Zr3Ru3VSi2(10-10) surface [P-62m, No. 189], 11.5 Å thick film by r2SCAN (remark: doubtful: it includes the strain energy of another functional's geometry) => surface energy per unit area 2.7 J/m^2
SnSb2S2Te2(10-11) surface [R-3m, No. 166], 10.6 Å thick film by r2SCAN => surface energy per unit area 0.1 J/m^2
Au [Fm-3m], (111) surface, 21.2 Å film by PET-MAD-S 1.6 (machine-learned potential) => surface energy per unit area 0.8 J/m^2 [measured: Au (fcc, Fm-3m): mean surface energy = 1.4 J/m² (solid surface tension)]
CuIn4(110) surface [Ccce, No. 68], 5.4 Å thick film by PBEsol => surface energy per unit area 0.6 J/m^2
Mn2As(100) surface [P4/nmm, No. 129], 3.6 Å thick film by PBEsol => surface energy per unit area 1.7 J/m^2
NbSiAs [P4/nmm], (100) surface, 13.9 Å film by r2SCAN (remark: doubtful: it includes the strain energy of another functional's geometry) => surface energy per unit area 2.0 J/m^2
ordered Mg0.5Zn0.5O(11-20) surface [P3m1, No. 156], 6.6 Å thick film by BLYP (remark: doubtful: it includes the strain energy of another functional's geometry) => surface energy per unit area 1.0 J/m^2
NiPt(10-10) surface [R-3m, No. 166], 4.7 Å thick film by PET-OMat-S (machine-learned potential) => surface energy per unit area 1.9 J/m^2